Computed values

[r2SCAN] W₂ZnO₄ (Fd-3m, cubic), -2.25% biaxial strain in the (111) plane, other dimensions held: lowest optical phonon at the zone centre (negative if imaginary) = -408.1 cm⁻¹